KAmHfZrO6 (Cm) | r2SCAN meta-GGA | ⟨V_Bader⟩(K): 16.5 Å3 | ⟨V_Bader⟩(Am): 19.3 Å3 | ⟨V_Bader⟩(Hf): 9.9 Å3 | ⟨V_Bader⟩(Zr): 10.1 Å3 | ⟨V_Bader⟩(O): 14.2 Å3
C14H16MnN2O6 (P21/c) | r2SCAN+rVV10 | elastic constant C11: 40.5 GPa | elastic constant C12: 15.7 GPa | elastic constant C13: 25.2 GPa | elastic constant C22: 20.6 GPa | elastic constant C23: 16.8 GPa | elastic constant C33: 35.2 GPa